Simulation summary

We ran DFT-PBEsol on a neutral H interstitial in WPt2Ni2 in C2/m (30-atom cell) and found that its DOS within ~0.4 eV of EF is 0.788 states/eV per atom. We ran DFT-PBEsol on Pb substituting for Al in Nb2AlC MAX phase in P63/mmc (1 in 8) and found that its DOS within ~0.4 eV of EF is 0.373 states/eV per atom. When V2Au3 in P4/nmm is calculated with DFT-HSE06, the largest local spin magnetic moment μ_spin is 1.976 μ_B. When the Rb2Cd2SSe2 (1 1 0) surface in C2/m (8.1 Å slab) is calculated with DFT-HSE06, the γ_surf is 0.3 J m-2.